{"formula": "ordered Hf0.5Zr0.5MoC2", "sg": "#12", "case": "-0.8% isotropic strain within the (001) plane", "xc": "DFT-PBEsol", "longest Mo bond length in the first coordination shell [angstrom]": 2.256, "out-of-plane strain normal to (001) [%]": 0.696}